Simulation summary

## near-interface V_Si at the polar faces of 4H-SiC under nitrided SiO2, 5.8 Å into the 4H-SiC from interface 1, the Si face, (0001), of 4H-SiC against nitrided SiO2, at a site bonded to 4 C
DFT-HSE06 results
remark: one site in one model; the defect moves or rebonds away from this site; this method missed its lab check; includes rebonding
Franck–Condon level for 0 → -1 above the valence band top of 4H-SiC: 2.99 eV
reorganisation energy released in charge state -1 after vertical charge transition from 0: 0.89 eV
Franck–Condon level for -1 → 0 above the valence band top of 4H-SiC: 1.21 eV
reorganisation energy released in charge state 0 after vertical charge transition from -1: 0.88 eV
total mass-weighted displacement, 0/-1: 10.9 amu^½ Å